Computed values

## AlB2-type TbB2
r²SCAN results
ρ × λ (worst axis): 15.1 ×10⁻¹⁶ Ω m²

## Ti4PN2 (space group Cmcm)
r²SCAN results
ρ × λ (worst axis): 25.0 ×10⁻¹⁶ Ω m²

## Ni6Sn2P (space group P-62m)
r²SCAN results
ρ × λ (worst axis): 24.5 ×10⁻¹⁶ Ω m²

## LaGe (space group Cmcm)
r²SCAN results
ρ × λ (worst axis): 27.9 ×10⁻¹⁶ Ω m²

## Eu2AgSi3 (space group Fddd)
r²SCAN results
ρ × λ (worst axis): 98.6 ×10⁻¹⁶ Ω m²
degree of spin polarization of the current: 82 %

## ordered LaMg0.5Zn1.5Pt (space group Cm)
r²SCAN results
ρ × λ (worst axis): 35.6 ×10⁻¹⁶ Ω m²

## Y2Rh2Cu (space group Immm)
r²SCAN results
ρ × λ (worst axis): 20.1 ×10⁻¹⁶ Ω m²

## Sr3Sc2HfAs6 (space group C2/m)
r2SCAN+rVV10 results
ρ × λ (worst axis): 40.4 ×10⁻¹⁶ Ω m²

## Nb2VTe4Se2 (space group P3m1)
r2SCAN+rVV10 results
ρ × λ (worst axis): 161 ×10⁻¹⁶ Ω m²
degree of spin polarization of the current: -7 %

## Pd4Zn3 (space group R-3)
r²SCAN results
ρ × λ (worst axis): 15.6 ×10⁻¹⁶ Ω m²

## CoCuAs (space group P4/nmm)
r²SCAN results
ρ × λ (worst axis): 16.3 ×10⁻¹⁶ Ω m²
degree of spin polarization of the current: 46 %

## LaNi2SbAs (space group P4/nmm)
r²SCAN results
ρ × λ (worst axis): 49.3 ×10⁻¹⁶ Ω m²